Simulation summary

| Compound | Space group | System | Functional | Remark | Result |
|---|---|---|---|---|---|
| SrAgAs | P63/mmc, #194 | (10-12)-oriented surface, top layer AgAs, then 2 Sr | DFT (r2SCAN) | - | average surface stress (f_xx + f_yy)/2 (positive in tension) 0.0 N/m |
| SrAgSF | P4/nmm, #129 | S-on-F antisite (S_{F}), at the chemical potential limit most favorable to the defect | r2SCAN with HSE06 band edges | further charges may be stable; The perfect crystal gains by a distortion that a defect or a carrier set off in another calculation, so it is probably unstable at 0 K, and these numbers are for the undistorted form | midgap formation energy 2.44 eV |
| Ba2Hf7O16 | R-3 | neutral Hf vacancy, site 18f at 0.0 0.37 0.88, Hf-rich | DFT (r2SCAN) | - | formation energy 15.1 eV |
| Cs3ZnH5 | I4/mcm, #140 | missing Cs atom (v_{Cs}), site multiplicity 8, Wyckoff letter h, frac. coords 0.18 0.68 0 | r2SCAN with HSE06 band edges | further charges may be stable | transition level ε(0/−1) measured from the VBM 0.63 eV; transition level ε(0/−1) measured down from the CBM 3.08 eV |
| Hg(OH)F | P212121, #19 | (001)-oriented surface, top layer OHF, then Hg, from the bulk band edges | DFT (r2SCAN) | - | electron affinity (EA) 4.8 eV |
| Ti3Se4 | C2/m | dilute Mn solute | DFT (r2SCAN) | it replaces Ti; with a chemical potential of -1.29 eV for the replaced atom | solution energy relative to the elemental solute -0.62 eV |
| Zr2O(AsO4)2 | C2/m | (20-1) surface, ending in O over O and As | DFT (r2SCAN) | - | surface formation energy 0.6 J/m^2 |
| La4Si2O7S3 | I41/amd, #141 | missing O atom (v_{O}), Wyckoff position 16h (0, 0.03, 0.17), at the chemical potential limit most favourable to the defect | r2SCAN with HSE06 band edges | further charges may be stable | defect formation energy ΔH_D,q (q = +2, E_F = E_V) -2.47 eV; defect formation energy ΔH_D,q (q = +1, E_F = E_V) -0.21 eV; defect formation energy ΔH_D,q (q = 0, E_F = E_V) 1.34 eV |
| theta-Al2O3 | - | Hf–H complex (Hf_{Al}–H_{i}) | PBE0 | - | transition level ε(+2/0) measured from the VBM 3.82 eV; transition level ε(0/−1) measured from the VBM 6.55 eV; transition level ε(−1/−2) measured from the VBM 6.90 eV |
| Tl3Cu3Ta2S8 | C2, #5 | missing Cu atom (v_{Cu}), 4c site (0.13, 0.25, 0.68), most favorable growth conditions for this defect | r2SCAN+rVV10 with HSE06 band edges | - | defect formation energy ΔH_D,q (q = 0, E_F = E_V) 1.32 eV; defect formation energy ΔH_D,q (q = -1, E_F = E_V) 1.39 eV |
| SiGe | - | diffusion of interstitial Pd, ordered zinc-blende, charge state 0 | hybrid DFT (HSE06) | - | barrier to long-range migration in 3D 0.30 eV |
| monoclinic HfO2 | P21/c, #14 | Ba–W complex (Ba_{Hf}–W_{Hf}) | hybrid DFT (HSE06) | - | complex binding energy for E_F at midgap (energy released on pairing) 1.37 eV |
| MgHgCd2Se4 | I-42m, #121 | In atom occupying a Cd lattice site (In_{Cd}), at the chemical potential limit most favorable to the defect | r2SCAN+rVV10 with HSE06 band edges | - | defect formation energy ΔH_D,q (q = +1, E_F = E_V) -1.14 eV; defect formation energy ΔH_D,q (q = 0, E_F = E_V) 0.45 eV |
| BaSrCu2S2F2 | P4mm, #99 | (101)-oriented surface, top layer Ba, then Cu and, on the other side, top layer Sr, then F | DFT (r2SCAN) | - | surface energy averaged over both terminations 0.67 J/m^2; mean surface stress (f_xx + f_yy)/2 (tension positive) 0.2 N/m |
| pyrite-type MgO2 | - | (110)-oriented surface, top layer O, then Mg2O2, from the bulk band edges | DFT (r2SCAN) | - | electron affinity (EA) 1.8 eV |
| HgZnTe2 | Pmc21, #26 | (010)-oriented surface, top layer Te, then Zn, from the bulk band edges | r2SCAN+rVV10 | - | ionisation energy 5.2 eV |